1. BaSrPbHfO₆ [F-43m]: optB88-vdW (remark: doubtful: the cell and its end members may not have kept one structure) energy relative to the composition-weighted average of Ba₂PbHfO₆ and Sr₂PbHfO₆ in their Fm-3m forms 3.415 meV/atom